Computed values

formula	space group	functional	N(EF) with SOC [per eV per atom]
triclinic Ag4PtPd7	P-1	r²SCAN	0.91